DFT results

crystal, case, method, remark, charge state stable throughout the band gap of amorphous InGaZn4O7 [e]
interstitial Ga near the a-HfO2/a-InGaZn4O7 interface, "6.8 Å into the amorphous InGaZn4O7 from interface 1, bonded to 5 O at charge +3", hybrid DFT (HSE06), one site in one model; shallow levels aren't counted; includes a wider rearrangement of the stack; the defect moves or rebonds away from this site, 3